## hydroxylated α-cristobalite SiO2(101) with 4.9 single silanols per nm², etch step (*CH2)(*O)2SiF + HF(g) + H2O(g) → (*O)2SiF2 + *CH3 + H2O(g) (HF breaking the Si-C back bond, with H2O as the proton's relay; CH2 in place of one of the site's O neighbours), 1.63 nm² surface cell
r2SCAN+rVV10 results
minimum possible magnitude of the TS imaginary frequency: 550 cm^-1